## clean (110) surface of tungsten, reaction [S]* + MoF6 → F* + [S]MoF5* at a full inhibitor layer of butanethiol (bound by BuSH → C4H9* + S* + ½ H2; 2.7 per nm²), 1.48 nm² cell
r²SCAN+rVV10 results
remark: not checked against measurements
energy of the adsorbed products relative to the separated reactants: -1.88 eV
reaction energy from the separated reactants to the separated products: 4.10 eV

## Si(110) at 1 ML H coverage (one H on every top-layer Si), reaction Si-H* + SiH4 → Si-SiH3* + H2, 1.25 nm² cell
HSE06-D3(BJ)//r²SCAN+rVV10 results
remark: not checked against measurements
energy of the adsorbed products relative to the separated reactants: -0.25 eV
reaction energy from the separated reactants to the separated products: -0.19 eV
energy of desorption of the volatile product: 0.06 eV

## clean cobalt (0001) surface, reaction MoCl5 → MoCl4* + Cl* (dissociative adsorption), 0.84 nm² cell
RPBE//r²SCAN+rVV10 results
remark: not checked against measurements; its electronic state is in doubt
E_rxn (product vs. separated reactants): -2.08 eV

## reaction TaNBr* → TaN* + Br* on N-terminated ε-TaN(10-11)
RPBE//rev-vdW-DF2 results
remark: this method puts whole depositions too far uphill
reaction energy with each species adsorbed separately: 0.23 eV

## reaction Ru(hfac)2(CO)* → Ru(hfac)(CO)* + hfac* on Ru(0001), hfac: hexafluoroacetylacetonate
RPBE//rev-vdW-DF2 results
remark: this method puts whole depositions too far uphill
reaction energy with each species adsorbed separately: -0.31 eV

## CHCHCHCHCC(a) → CCHCHCHCC(a) + H(a) on the Si-terminated (112) face of the tetragonal polymorph of WSi2
rev-vdW-DF2 results
remark: not checked against measurements; the surface itself rearranges
reaction energy with each species adsorbed separately: -0.10 eV

## cleavage of hydrogen from surface-bound CH2NH2, with CHNH2 and H both staying adsorbed, on NbSi2(10-12) terminated by silicon
rev-vdW-DF2 results
remark: not checked against measurements; the surface itself rearranges
reaction energy with each species adsorbed separately: 0.22 eV

## clean (110) surface of molybdenum, reaction Al(iBu)3 → C12H26Al* + H* (by C-H scission; Al(iBu)3 = triisobutylaluminium), 1.54 nm² cell
r²SCAN+rVV10 results
remark: not checked against measurements
energy change from isolated reactants to adsorbed products, surface annealed: -3.38 eV

## bond scission of adsorbed SiI3CH3 that gives CH3* and SiI3* on Si-terminated C54-type TiSi2(111)
optB88-vdW//rev-vdW-DF2 results
remark: not checked against measurements
reaction energy with each species adsorbed separately: -0.41 eV

## H-covered 4H-SiC(000-1) with bilayer steps, apart from the reacting sites, reaction CH3* + H* → CH4(g) (recombinative desorption) at an atom of a step's edge and the lower terrace's nearest (Si-CH3 and C-H), 2.62 nm² cell
RPBE//r²SCAN+rVV10 results
remark: not checked against measurements; a state with two lone dangling bonds may have a lower, spin-polarized form
reaction energy to the separated products: 2.55 eV
reaction energy to the adsorbed products, before desorption: 2.62 eV
energy required to desorb the gaseous product: -0.07 eV

## reaction Ni(iPr-amd)2* → Ni(iPr-amd)* + iPr-amd* on Si-terminated NiSi2(111), iPr-amd: N,N'-diisopropylacetamidinate
r²SCAN+rVV10//rev-vdW-DF2 results
remark: this method puts whole depositions too far uphill
reaction energy with each species adsorbed separately: -2.03 eV

## clean (111) surface of copper, reaction [C6H6N]* + Hf(OtBu)4 → OtBu* + [C6H6N]Hf(OtBu)3 (Hf(OtBu)4 = tetrakis(tert-butoxo)hafnium) at a full inhibitor layer of aniline (bound by aniline → C6H6N* + ½ H2; 5.4 per nm²), less one molecule per cell,, 1.48 nm² cell
optB88-vdW//r²SCAN+rVV10 results
remark: not checked against measurements; a surface atom is drawn up, over an unknown barrier
energy of the adsorbed products relative to the separated reactants: 0.85 eV
reaction energy from the separated reactants to the separated products: 1.18 eV

## otherwise clean silicon (001)-2×1 surface with one arsenic atom just beneath the site, reaction Cl* + H* → HCl(g) (recombinative desorption) at the two atoms of one dimer (Si-Cl and Si-H), 2.36 nm² cell
rev-vdW-DF2//r²SCAN+rVV10 results
remark: not checked against measurements
reaction energy to the separated products: 2.65 eV

## NH* → H* + N* on NH-precovered Rh(111) (6.0 NH/nm²), 1.01 nm² cell
optB88-vdW//rev-vdW-DF2 results
remark: not checked against measurements; the layer rearranges into a higher form than its reference, and a lower one may exist
reaction energy with each species adsorbed separately: 0.15 eV

## cyclo[C(CH2CH3)(SiH3)CHCHCHCH]* dissociation to (EtCp)* and SiH3* over Si-terminated IrSi(011) (indexed with b < a < c)
rev-vdW-DF2 results
remark: not checked against measurements
reaction energy with each species adsorbed separately: -1.09 eV

## RuO(OH)(a) + H(a) → RuO(a) + H2O(a) on CsCl-type RuSi(110) (Ru/Si-terminated)
optB88-vdW//rev-vdW-DF2 results
remark: this method puts whole depositions too far uphill
reaction energy with each species adsorbed separately: 0.51 eV